First-principles data

compound	system	theory	remark	result
amorphous In-Ga-Zn-O (In:Ga:Zn = 1:4:1)	O atom (bonded to 3 Ga; 2.52 Å from the defect) at an O vacancy holding one H (charge +1; as H on metal; the missing O was bonded to 1 In and 2 Ga; nearest metals Ga at 2.0 Å, In at 2.1 Å, Ga at 2.2 Å, Ga at 3.1 Å and In at 3.6 Å)	r2SCAN meta-GGA	such values missed their lab check; a learned potential made the glass	¹⁷O NMR quadrupolar coupling parameter C_Q 5.41 MHz; asymmetry ηQ of the quadrupole coupling tensor 0.70
In-Ga-O in the amorphous phase (In:Ga at. ratio 2:1)	O atom (bonded to 3 In and 1 Ga; 3.71 Å from the defect) at an O vacancy holding one H (charge -1; as H on metal; the missing O was bonded to 1 In and 2 Ga; nearest metals Ga at 1.7 Å, Ga at 1.9 Å, In at 1.9 Å, In at 3.2 Å and In at 3.3 Å)	r2SCAN meta-GGA	such values missed their lab check; a learned potential made the glass; it may ionize in a larger cell; metals trap two of the electrons, and in HSE06 such forms are almost never as stable as charge +1; the sign means little, as η is near 1	¹⁷O NMR quadrupolar coupling parameter C_Q -2.25 MHz; asymmetry ηQ of the quadrupole coupling tensor 0.99
Ga-Zn-O in the amorphous phase (Ga:Zn at. ratio 1:1)	O atom (bonded to 1 Ga and 3 Zn; 3.73 Å from the defect) at interstitial H (charge -1; as a hydroxyl; nearest metals Zn at 2.2 Å, Zn at 2.5 Å, Ga at 2.7 Å, Ga at 2.8 Å and Ga at 3.0 Å)	HSE06 on r2SCAN geometries	such values missed their lab check; a learned potential made the glass; metals trap two of the electrons; the sign means little, as η is near 1	¹⁷O NMR quadrupolar coupling parameter C_Q 2.23 MHz
amorphous In-Zn oxide (In:Zn = 2:1)	O atom (bonded to 2 In and 2 Zn; 2.89 Å from the defect) at interstitial H (charge -1; as H on metal; nearest metals Zn at 1.6 Å, Zn at 1.8 Å, Zn at 2.9 Å, In at 2.9 Å and In at 3.1 Å)	r2SCAN meta-GGA	such values missed their lab check; a learned potential made the glass; usually not the lowest form at this charge	¹⁷O NMR quadrupolar coupling parameter C_Q 1.68 MHz; asymmetry ηQ of the quadrupole coupling tensor 0.14
amorphous InGaZnO4 of low density (5.24 g/cm³)	O atom (bonded to 1 Ga and 2 Zn; 3.21 Å from the defect) at interstitial H (charge +1; as a hydroxyl; nearest metals Ga at 2.4 Å, In at 2.6 Å, Zn at 2.7 Å, Ga at 2.9 Å and Zn at 3.4 Å)	HSE06 on r2SCAN geometries	such values missed their lab check; a learned potential made the glass	¹⁷O NMR quadrupolar coupling parameter C_Q 4.85 MHz
In-Zn-O in the amorphous phase (In:Zn at. ratio 5:1)	O atom (bonded to 3 In and 1 Zn; 3.46 Å from the defect) at interstitial H (charge -1; as a hydroxyl; nearest metals Zn at 2.2 Å, In at 2.3 Å, In at 2.6 Å, In at 2.8 Å and In at 3.4 Å)	HSE06 on r2SCAN geometries	such values missed their lab check; a learned potential made the glass; it may ionize in a larger cell; metals trap two of the electrons, and in HSE06 such forms are almost never as stable as charge +1	¹⁷O NMR quadrupolar coupling parameter C_Q -1.12 MHz
Ga-Zn-O in the amorphous phase (Ga:Zn at. ratio 1:5)	O atom (bonded to 1 Ga and 3 Zn at 1.88 to 2.16 Å), quenched sample no. 5, free of defects	LAK on r2SCAN geometries	such values missed their lab check; a learned potential made the glass	¹⁷O NMR quadrupolar coupling parameter C_Q 3.75 MHz
amorphous In-Ga-Zn-O (In:Ga:Zn = 3:1:1)	O atom (bonded to 1 In, 1 Ga and 2 Zn; to 1 In, 1 Ga and 1 Zn without the defect; 2.37 Å from the defect) at an O vacancy holding one H (charge +1; as H on metal; the missing O was bonded to 2 In, 1 Ga and 1 Zn; nearest metals Ga at 1.8 Å, Zn at 2.3 Å, In at 2.6 Å, In at 2.9 Å and In at 3.1 Å)	r2SCAN meta-GGA	such values missed their lab check; a learned potential made the glass	¹⁷O NMR quadrupolar coupling parameter C_Q 3.29 MHz; asymmetry ηQ of the quadrupole coupling tensor 0.35
amorphous In-Ga-Zn-O (In:Ga:Zn = 1:3:2)	O atom (bonded to 2 In and 2 Ga; 3.33 Å from the defect) at an O vacancy (charge +2; the missing O was bonded to 1 In and 2 Ga; nearest metals In at 2.2 Å, Ga at 2.4 Å, Ga at 2.8 Å, Ga at 2.9 Å and Zn at 3.0 Å)	LAK on r2SCAN geometries	such values missed their lab check; a learned potential made the glass	¹⁷O NMR quadrupolar coupling parameter C_Q 2.96 MHz
amorphous In-Ga-Zn-O (In:Ga:Zn = 2:3:1)	O atom (neighbours Ga at 1.80 Å (which has 4 O), Ga at 1.95 Å (5 O), In at 2.14 Å (5 O); 2.65 Å from the defect) at interstitial H (charge -1; as H on metal; nearest metals In at 1.9 Å, In at 1.9 Å, In at 2.8 Å, Ga at 3.0 Å and Ga at 3.1 Å)	HSE06 on r2SCAN geometries	such values missed their lab check; a learned potential made the glass; usually not the lowest form at this charge; includes a lasting rearrangement of the glass	¹⁷O NMR quadrupolar coupling parameter C_Q 4.24 MHz; asymmetry ηQ of the quadrupole coupling tensor 0.67
amorphous In-Ga-Zn oxide (In:Ga:Zn = 3:2:1)	O atom (bonded to 3 In and 1 Zn; to 4 In and 1 Zn without the defect; 3.11 Å from the defect) at an O vacancy holding two H (charge +2; as one H on metal and a hydroxyl; the missing O was bonded to 2 In, 1 Ga and 1 Zn; nearest metals Zn at 1.8 Å, Ga at 1.9 Å, In at 2.8 Å, In at 2.8 Å and In at 3.2 Å)	r2SCAN meta-GGA	such values missed their lab check; a learned potential made the glass	¹⁷O NMR quadrupolar coupling parameter C_Q -1.90 MHz; asymmetry ηQ of the quadrupole coupling tensor 0.38
amorphous In-Zn oxide (In:Zn = 1:1)	O atom (bonded to 3 In and 1 Zn; 3.55 Å from the defect) at an O vacancy holding one H (charge -1; as H on metal; the missing O was bonded to 1 In and 3 Zn; nearest metals Zn at 2.2 Å, Zn at 2.2 Å, Zn at 2.2 Å, In at 2.3 Å and Zn at 2.7 Å)	LAK on r2SCAN geometries	such values missed their lab check; a learned potential made the glass; it may ionize in a larger cell; metals trap two of the electrons, and in HSE06 such forms are almost never as stable as charge +1	¹⁷O NMR quadrupolar coupling parameter C_Q 2.87 MHz
amorphous Ga-Zn oxide (Ga:Zn = 1:2)	O atom (bonded to 1 Ga and 2 Zn; 2.93 Å from the defect) at an O vacancy with one H 3.9 Å away (charge -1; as H on metal; the missing O was bonded to 4 Zn; the metals nearest to the vacant site are Zn at 1.6 Å, Zn at 1.8 Å, Zn at 1.9 Å, Zn at 2.1 Å and Zn at 2.9 Å)	HSE06 on r2SCAN geometries	such values missed their lab check; a learned potential made the glass; it may ionize in a larger cell; metals trap two of the electrons, and in HSE06 such forms are almost never as stable as charge +1	¹⁷O NMR quadrupolar coupling parameter C_Q 5.57 MHz
Ga-Zn-O in the amorphous phase (Ga:Zn at. ratio 5:1)	O atom (neighbours Ga at 1.87 Å (which has 5 O), Ga at 1.95 Å (6 O), Ga at 1.98 Å (5 O), Ga at 2.34 Å (4 O); 3.74 Å from the defect) at an O vacancy (charge 0; the missing O was bonded to 3 Ga; nearest metals Ga at 1.5 Å, Ga at 1.6 Å, Ga at 2.2 Å, Ga at 3.1 Å and Zn at 3.5 Å)	LAK on r2SCAN geometries	such values missed their lab check; a learned potential made the glass	¹⁷O NMR quadrupolar coupling parameter C_Q -1.39 MHz; asymmetry ηQ of the quadrupole coupling tensor 0.80
In-Zn-O in the amorphous phase (In:Zn at. ratio 1:2)	O atom (bonded to 2 In and 1 Zn; 3.03 Å from the defect) at interstitial H (charge -1; as a hydroxyl; nearest metals Zn at 2.4 Å, In at 2.5 Å, Zn at 2.6 Å, In at 2.7 Å and Zn at 2.7 Å)	LAK on r2SCAN geometries	such values missed their lab check; a learned potential made the glass; it may ionize in a larger cell; metals trap two of the electrons, and in HSE06 such forms are almost never as stable as charge +1	¹⁷O NMR quadrupolar coupling parameter C_Q 2.53 MHz
amorphous In-Ga-Zn oxide (In:Ga:Zn = 4:1:1)	O atom (bonded to 2 In and 1 Ga; 2.55 Å from the defect) at interstitial H (charge -1; as H on metal; nearest metals Ga at 1.6 Å, In at 2.0 Å, In at 3.1 Å, In at 3.3 Å and In at 3.4 Å)	LAK on r2SCAN geometries	such values missed their lab check; a learned potential made the glass; usually not the lowest form at this charge; includes a lasting rearrangement of the glass	¹⁷O NMR quadrupolar coupling parameter C_Q 4.66 MHz